When Ba5Te3SSe (Cm, No. 8) is calculated with r2SCAN, the E_form is -2.21 eV per atom.
When SrInFeF6 (P3m1) is calculated with HSE06, the E_form is -2.85 eV per atom.
We ran SevenNet-0 (machine-learned potential) on MgZn3STe3 (Pmm2, No. 25) and found that its E_form is -0.67 eV per atom.
When Mg2Cu3In (Cmmm) is calculated with r2SCAN, the E_form is -0.06 eV per atom.
We ran HSE06 on La2Ni3Ge (P-6m2, No. 187) (remark: doubtful: it includes the strain energy of another functional's geometry) and found that its E_form is -0.50 eV per atom.
We ran HSE06 on PbGe5 (P63mc, No. 186) (remark: doubtful: it includes the strain energy of another functional's geometry) and found that its E_form is 0.17 eV per atom.
We ran HSE06 on Ba4Cd2BiAs3 (Cm, No. 8) and found that its E_form is -1.06 eV per atom.
We ran HSE06 on Ca2BiSbO6 (R-3, No. 148) and found that its E_form is -2.03 eV per atom.
We ran PBEsol on RbK3S2 (P-4m2, No. 115) and found that its E_form is -1.07 eV per atom.
When ZrNbIn (I4mm) is calculated with PET-OMat-S (machine-learned potential), the E_form is -0.05 eV per atom.
When Ta4Te5Se3 (Cm, No. 8) is calculated with SOGGA (remark: doubtful: it includes the strain energy of another functional's geometry), the E_form is -0.49 eV per atom.
We ran HSE06 on Pb2HfTiSe6 (P-1, No. 2) and found that its E_form is -0.96 eV per atom.
We ran LDA on Hg3MgS2Se2 (Cmm2, No. 35) and found that its E_form is -0.49 eV per atom.
We ran PET-OMAD-S (machine-learned potential) on Au3Sn (Pmmn, No. 59) and found that its E_form is -0.08 eV per atom.
We ran optB86b-vdW on MnRu4Ga3 (R-3m) (remark: not the ground state; doubtful: it includes the strain energy of another functional's geometry) and found that its E_form is -0.24 eV per atom.
When In2Si2S3O3 (P1) is calculated with r2SCAN+D3(BJ)-ATM (remark: doubtful: it includes the strain energy of another functional's geometry), the E_form is -1.41 eV per atom.